Calculated properties

Calculations on Cu2Bi2HfO4Se2 (space group I4/mmm) with r2SCAN yield a volume per atom of 15.3 Å3/atom.

Calculations on VPdNi4 (space group F-43m) with HISS yield a density of electronic states g(E) within roughly 0.4 eV on either side of the Fermi level of 0.517 states/eV per atom.

Calculations on the neutral Va_Se defect in TiMo3S6Se2 (space group Pmm2) (48-atom supercell, referenced to the pure elements) with HSE06+D3(BJ) (remark: doubtful: it includes the strain energy of another functional's geometry) yield a formation energy of 3.58 eV.

Calculations on the neutral Ni_i defect in ZrNiSi (space group Pnma) (supercell size: 24 atoms) with MS-B86bl (remark: doubtful: the average over energy may be far from the value at the Fermi level itself, and can even change the other way) yield a density of electronic states g(E) within roughly 0.4 eV on either side of the Fermi level of 0.498 states/eV per atom.